Computed values

Crystal; Space group; System; Theory; Remark; Result
GaAs; F-43m; Bi substituting for As at the Ga-core vacancy-type Frank partial dislocation, Burgers vector b = 1/3⟨111⟩, dislocation line ∥ ⟨110⟩, stacking fault plane (111), most stable core found, defect spacing along the line 16.0 Å; HSE06 on r²SCAN geometries; not checked against measurements; "most stable charge state (at the core, Fermi level at mid-gap) 0.00 e; most stable charge state (in the bulk, Fermi level at mid-gap) 0.00 e"
α-cristobalite SiO2(101) with 4.9 single silanols per nm²; -; "band of the rock of CH3 bonded to N (mixed with the antisymmetric N-C stretch of CH3 bonded to N; the lower in wavenumber of 2 such; 10 modes per cell) at the reacting site after the step Al-O-H* + Hf(NMe2)4 → Al-O-Hf(NMe2)3* + HNMe2 (earlier: AlMe3 monomer binds at O-H and loses Me as CH4, then H2O replaces the grafted group's Me with OH, releasing CH4 (twice)), 1.6 nm² cell"; r²SCAN+rVV10; the product may have lower forms; share of the named motion in the band 75 %
PH3 on fluorine-treated MgO(111), bridging F density 13.1 nm⁻²; -; not dissociated, surface concentration 1.09E14 cm-2; r²SCAN+rVV10; -; "deformation energy of the surface 0.00 eV; deformation energy of the adsorbate 0.00 eV; interaction energy of the deformed adsorbate and surface -0.14 eV; nonlocal dispersion term of the adsorption energy -0.10 eV; zero-point energy change on adsorption 0.03 eV; highest harmonic wavenumber of the adsorbate 2403 cm-1"
bare monoclinic HfO2(001); -; "surface Hf atom (bonded to 5 O and H, and to C of the adsorbate; 0.8 Å below the adsorbate-free surface's top heavy atom) beside intact adsorbed GaEt3, coverage 0.95 per nm²"; PBEsol ΔSCF on r²SCAN+rVV10 geometries; "its lab check passed, but had no case like this; the surface is metastable, as it has a lower form; its calibration, in a metal, may not carry over; less sure for a transition metal in a compound"; core-level Hf 4f7/2 binding energy (from the vacuum level of the adsorbate-free surface, calibrated to one measured line) 21.78 eV
[InBr2(H2O)4]⁺ cation in water; -; octahedral, S = 0; ωB97M-V/SMD//B3LYP-D4 with no outer waters; -; "intrinsic atomic orbital charge on In 1.28 e; mean intrinsic atomic orbital charge per Br ligand -0.47 e; mean intrinsic atomic orbital charge per water ligand 0.17 e; intrinsic atomic orbital charge on the most positive H 0.441 e"
C on N's site with added H near the interface of Si3N4 on the polar faces of GaN; -; 1.4 Å inside GaN from interface 1, Si3N4/GaN on the (0001) Ga face; hybrid DFT (HSE06); "one site in one model; its depth differs with its charge; not checked against measurements"; "binding energy (positive if bound) relative to interstitial H 4.9 Å into the GaN (Fermi level at the VBM of GaN) 0.32 eV; binding energy (positive if bound) relative to interstitial H 4.9 Å into the GaN (Fermi level at mid-gap of GaN) 1.68 eV; binding energy (positive if bound) relative to interstitial H 4.9 Å into the GaN (Fermi level at the CBM of GaN) 1.68 eV"
WC; P-6m2; Be diffusing by the vacancy mechanism, W sublattice, paired with V_W, rich limits at the elemental references or the onset of spontaneous vacancy formation, other compounds not considered; RPBE on r²SCAN geometries; "the same calculation in r2SCAN missed its lab check; may not be converged with the cell's size; diffusion in real samples may be far faster"; "activation energy of diffusion with equilibrium vacancies (W-rich) 8.34 eV; activation energy of diffusion with equilibrium vacancies (C-rich) 7.94 eV"
baddeleyite (ZrO2); -; substitutional Al on the Zr site complexed with substitutional N on the O site, charge -1, spin 1/2, on the O site with 3 Zr at a mean 2.09 Å, about C1 symmetry, nucleus: O with 1 Al at 1.86 Å and 2 Zr at 2.02 to 2.14 Å, 2.76 Å from the atom with the most spin; hybrid DFT (HSE06); this charge is never the stable one; net p spin on the atom (in its PAW sphere) 0.011 electrons
clean wurtzite ZnO(10-10); -; ordered monolayer of the thiol C11H22S (R-SH → RS* + H*, R = undec-10-enyl, H* on a surface anion), coverage 2.98 molecules nm⁻², 1 per surface cell; rev-vdW-DF2; this kind of calculation missed its lab check; monolayer thickness (from the uncoated surface's top atom to the molecules', not counting H) 9.3 Å
amorphous ternary oxide containing indium and zinc in a mole ratio of 5 to 1; -; "O atom (bonded to 3 In; 3.33 Å from the defect) at interstitial H (charge -1; as H on metal; nearest metals In at 1.8 Å, In at 1.9 Å, Zn at 2.2 Å, Zn at 3.5 Å and In at 3.5 Å)"; HSE06 on r²SCAN geometries; "such values missed their lab check; a learned potential made the glass; usually not the lowest form at this charge"; quadrupole coupling C_Q of ¹⁷O 5.85 MHz
gaseous RuO2(OH)2; -; name: dihydroxodioxoruthenium; G0W0@ωB97X-D3(BJ)//ωB97X-D3(BJ); not checked against measurements; "binding energy of occupied level 1 (counted from the highest, with levels of like energy grouped) 10.5 eV; binding energy of occupied level 2 (counted from the highest, with levels of like energy grouped) 11.9 eV; binding energy of occupied level 3 (counted from the highest, with levels of like energy grouped) 12.4 eV; binding energy of occupied level 4 (counted from the highest, with levels of like energy grouped) 12.8 eV; binding energy of occupied level 5 (counted from the highest, with levels of like energy grouped) 13.2 eV; binding energy of occupied level 6 (counted from the highest, with levels of like energy grouped) 13.9 eV"
the aqueous cleavage of the Si-N bond of Si(OH)3-NHSiH3 (a cluster model of silicon nitride) by OH⁻; -; 2 further explicit waters, etchant at 1 mol/L, an alternative to the lowest path found, associative path; ωB97M-V/C-PCM//B3LYP-D4; "this method missed its lab check; ωB97M-V's Si-N barriers are far below those from measured etch rates"; Gibbs energy barrier at 25 °C (largest rise from the reactants or any minimum reached first) 60.8 kJ/mol